Computed values

compound	symmetry	case	theory	remark	result
ZnInGaO$_4$ (IGZO)	R3m, No. 160	Nb$_{\mathrm{Zn}}$, modeled as ordered, charge state q = +3	HSE06 (partly with r2SCAN force constants) + T-matrix	not checked against measurements; the defect's scattering is probably a little low; a charged defect's resonance can depend on the cell's size; the real, disordered material conducts heat much less well	lowest resonance frequency of phonon scattering from scattering phase shifts, sharp and broad resonances alike 1.9 THz
CH$_3$C(CH)NC(CH$_2$)NC(CH$_2$)CH$_3$ adsorbed on Al/Cu-terminated η2-CuAl(001) (axes b < c < a)	-	-	r2SCAN+rVV10//rev-vdW-DF2	the same calculation in rev-vdW-DF2 missed its lab check	formation energy (gas-phase references: CH$_4$, NH$_3$, H$_2$) 8.24 eV
amorphous phase of In-Ga-Zn-O with 1:1:2 cation stoichiometry	-	Zn atom (bonded to 4 O; 3.44 Å from the defect) at an O vacancy holding two H (charge 0; as two H on metals; the missing O was bonded to 2 In and 2 Zn; nearest metals Zn at 1.8 Å, In at 2.2 Å, In at 2.4 Å, Zn at 2.6 Å and Ga at 3.3 Å)	HSE06 on r2SCAN geometries	such values missed their lab check; a learned potential made the glass	⁶⁷Zn quadrupole coupling constant (C_Q) 42.2 MHz
Ca-doped GaN (P63mc, 1.39% of Ga sites substituted, 6.1×10²⁰ cm⁻³)	-	non-SOC calculation, ordered array of neutral impurities, host at its undoped r2SCAN lattice constants	LAK on r2SCAN geometries	not checked against measurements	computed E$_C$ − E$_V$ of the undoped host 2.699 eV
decomposition of surface-bound CH$_3$CH$_2$I to surface-bound C$_2$H$_5$ and I on Mo(110) with 10.7 coadsorbed F atoms per nm²	-	periodic surface cell of 1.12 square nanometres	rev-vdW-DF2	this method missed its lab check on clean surfaces' barriers; the layer has a lower arrangement that the search missed; the layer rearranges into a higher form than its reference, and a lower one may exist; any barrier to entering the layer is left out; further bonds break past the saddle	apparent activation energy relative to the gas-phase reactant -0.78 eV
atomic Al adsorbed on Al/Co-terminated CoAl(110) precovered with 7.7 Al(CH3) per nm²	-	periodic surface cell of 0.91 square nanometres	RPBE//rev-vdW-DF2	the same calculation in rev-vdW-DF2 missed its lab check on clean surfaces	E$_f$ vs. bulk Al 0.50 eV; ΔE$_{ads}$ relative to the clean surface (positive = weaker adsorption) 0.84 eV
a rearranged form of fluorinated α-Al2O3(1-102), with terminal F and bridging F, after replacing 0.8 O per nm² by 2 F each	-	1.22 nm² cell	rev-vdW-DF2//r2SCAN+rVV10	a rebuilt layer, which a real surface needn't reach	shift of the vacuum level from the unmodified surface, relative to the potential deep in the slab 0.89 eV
(111) Cu$_3$Pd surface	Pm-3m, No. 221	L1₂, 17.0 Å slab, relaxed 1×1 cell, cleaved between planes 2.12 Å apart, mixed Cu–Pd termination on both faces, Pd atom 2.14 Å below the top atom	r2SCAN	-	outward relaxation relative to the bulk-terminated position 0.00 angstrom; magnitude of the lateral shift from the unrelaxed bulk position 0.00 angstrom; Bader charge -0.36 e; minimum Pd-Cu distance 2.58 angstrom